Calculated properties

gaseous WF5(NHtBu)⁺, doublet, cation of: (tert-butylamido)pentafluorotungsten by ωB97X-D3(BJ) (remark: the ion is at best metastable) => distance from the W centre to the nearest ligand F atom 1.802 Å, center-to-ligand d_max(W–F) 1.816 Å, W–N interatomic distance 2.156 Å, smallest fluorine–tungsten–fluorine angle 89 degrees, maximum F-W-F angle 169 degrees, smallest F–W–N bond angle 82 degrees
gaseous WF4Cl⁻, triplet, anion of: chlorotetrafluorotungsten by ωB97X-D3(BJ) => distance from the W centre to the nearest ligand F atom 1.890 Å, center-to-ligand d_max(W–F) 1.984 Å, W–Cl interatomic distance 2.415 Å, smallest Cl–W–F bond angle 91 degrees, max. bond angle Cl-W-F 180 degrees, smallest fluorine–tungsten–fluorine angle 89 degrees
gaseous WF3Cl3⁻, doublet, anion of: trichlorotrifluorotungsten by ωB97X-D3(BJ) => distance from the W centre to the nearest ligand F atom 1.852 Å, center-to-ligand d_max(W–F) 1.909 Å, central atom–ligand distance d(W–Cl) 2.354 Å, smallest chlorine–tungsten–chlorine angle 91 degrees, maximum Cl-W-Cl angle 178 degrees, smallest Cl–W–F bond angle 89 degrees
gaseous WF5(SH)⁻, doublet, anion of: pentafluoro(sulfanyl)tungsten by ωB97X-D3(BJ) => distance from the W centre to the nearest ligand F atom 1.868 Å, center-to-ligand d_max(W–F) 1.938 Å, W–S interatomic distance 2.384 Å, smallest fluorine–tungsten–fluorine angle 87 degrees, maximum F-W-F angle 180 degrees, smallest F–W–S bond angle 90 degrees